Calculated properties

When the reaction Mo((CH3)3CN)2(N(CH3)2)2* → Mo(CH3C(CH2)(CH3)N)((CH3)3CN)(N(CH3)2)2* + H* on Mo(110) precovered with 14.3 Al per nm² (1.75 nm² cell) is calculated with harmonic transition-state theory on optB88-vdW//rev-vdW-DF2 (remark: the same calculation in rev-vdW-DF2 missed its lab check on clean surfaces' barriers; may be too fast, as any rise to the separated fragments isn't counted), the log10 of the forward rate constant in s⁻¹ (200 °C) is 0.5, the log10 of the forward rate constant in s⁻¹ (300 °C) is 2.6, the log10 of the forward rate constant in s⁻¹ (400 °C) is 4.1 and the log10 of the reaction probability per collision from the gas (300 °C) is -2.6.
We ran r2SCAN ΔSCF on r2SCAN+rVV10 geometries on a surface O atom (bonded to Hf, and to W of the adsorbate; 1.2 Å above the adsorbate-free surface's top heavy atom) beside reacted WCl6 (split into Cl5W (on Hf and O) and Cl (on Hf)) on clean monoclinic HfO2(-111) slab (coverage 0.76 per nm²) (remark: its lab check passed, but had no case like this; other products may be lower) and found that its initial-state part of the O 1s shift (relative to the substrate's own line) is 1.64 eV.
We ran hybrid DFT (HSE06) on substitutional Rh on the Ga site in gallium mononitride (charge +1, spin 1/2, about C1 symmetry, nucleus: Ga with 4 N at 1.93 to 1.94 Å, 3.27 Å from the atom with the most spin) (remark: the isotropic part lacks core polarization) and found that its isotropic ⁶⁹Ga hyperfine coupling a is 18.3 MHz and its axial ⁶⁹Ga hyperfine coupling b (A∥ = a + 2b) is 3.96 MHz.
When a Si dangling bond (backed by two Si and one O) near the interface of HfSiO4 on Si(001) (0.7 Å into the Si from interface 1, the upper (001) face of Si against HfSiO4, total charge 0, reaction: Si• + H2O → Si-OH + H) is calculated with HISS (remark: one path at one site in one model; the start was held apart, and is no minimum; the released atom ends up bonded, not free; the path dips below its start; not checked against measurements), the reaction energy (final less initial state) is -0.92 eV.
When RhCl(PF3)2 on Si-precovered Rh(211) (4.5 Si/nm²) (1.78 nm² cell) is calculated with rev-vdW-DF2 (remark: this method missed its lab check on clean surfaces; a bond is so stretched that an adsorbate may be little more than its pieces; it may split as it lands), the adsorption energy (negative if bound) is -4.19 eV.
We ran HSE06 (partly with r2SCAN force constants) + T-matrix and Boltzmann transport on substitutional P on the O site in α-gallium sesquioxide (charge +5, P relaxed off the site, like an interstitial beside a vacancy, no free-carrier scattering, 1e20 defects/cm³, averaged over directions) (remark: the same calculation in r2SCAN missed its lab check on dopants that give free carriers) and found that its lattice thermal conductivity at 300 K (with only the defect's mass change) is 14.7 W/(m K).
We ran r2SCAN+rVV10 on the band of the C-H stretch of CH bonded to two C and Ru (the higher in wavenumber of 2 such; 6 modes per cell) at the reacting site after the step Ru(EtCp)2 → C14H17Ru* + H* (Ru(EtCp)2 dissociates at a C-H bond of an ethyl's CH3) on bare Ir(111) (1.0 nm² cell) (remark: such values missed their lab check in r2SCAN+rVV10; the product may have lower forms) and found that its harmonic wavenumber of the band's lowest mode is 3199 cm-1 and its harmonic wavenumber of the band's highest mode is 3228 cm-1.
We ran rev-vdW-DF2 on the reaction Ru(hfac)2(CO)2* → Ru(hfac)2(CO)* + CO* on Ru(0001) precovered with 5.0 O per nm² (1.59 nm² cell, hfac: hexafluoroacetylacetonate) (remark: this method missed its lab check on clean surfaces' barriers) and found that its activation barrier from the adsorbed reactant is 0.13 eV and its energy of the transition state less that on the clean surface, both relative to the gas is 0.89 eV.
When B on C's site with added H near the interface of SiO2 on 4H-SiC(11-20) (2.2 Å into the 4H-SiC from interface 1) is calculated with hybrid DFT (HSE06) (remark: one site in one model; not checked against measurements), the binding energy (positive if bound) relative to interstitial H 6.8 Å into the 4H-SiC (Fermi level at mid-gap of 4H-SiC) is 2.47 eV and the binding energy (positive if bound) relative to interstitial H 6.8 Å into the 4H-SiC (Fermi level at the CBM of 4H-SiC) is -0.16 eV.
We ran r2SCAN+rVV10 on a single iridium atom on the (100) face of gold (remark: functionals disagree on its spin) and found that its distance to the nearest Au atom (at the easiest hop's saddle) is 2.53 Å, its height above the clean surface's outermost atom (at the easiest hop's saddle) is 1.89 Å, its Bader charge (at the easiest hop's saddle) is 0.06 e and its magnitude of its Hirshfeld spin moment (at the easiest hop's saddle) is 1.92 μB.
When a complex of substitutional N on the O site and substitutional C on the O site in monoclinic zirconium(IV) oxide (charge +2, spin 1/2, on the O site with 3 Zr at a mean 2.09 Å and the O site with 3 Zr at a mean 2.09 Å, about C1 symmetry, nucleus: O with 4 Zr at 2.13 to 2.29 Å, 2.61 Å from the atom with the most spin) is calculated with hybrid DFT (HSE06), the isotropic ¹⁷O hyperfine coupling a is -11.5 MHz, the axial ¹⁷O hyperfine coupling b (A∥ = a + 2b) is -2.46 MHz, the quadrupole coupling eQVzz/h of ¹⁷O is -0.93 MHz, the field-gradient asymmetry η is 0.20, the net spin on the atom (in its Voronoi cell) is 0.020 electrons and the net s spin on the atom (in its PAW sphere) is 0.001 electrons.
We ran r2SCAN+rVV10 on rearranged amorphous SiO2 with free OH groups after adsorption of 1.4 HF/nm² (1.45 nm² cell) (remark: a rebuilt layer, which a real surface needn't reach; one patch of a glass that a learned potential made) and found that its highest occupied level of the slab's upper half (relative to vacuum) is -8.37 eV and its lowest unoccupied level of the slab's upper half (relative to vacuum) is -1.95 eV.